DFT results

crystal  space group  theory  mixing enthalpy with respect to P4/nmm KCaAs and P4/nmm KCaBi [meV per atom]
As1 Bi1 Ca2 K2  #99  MS1  14.53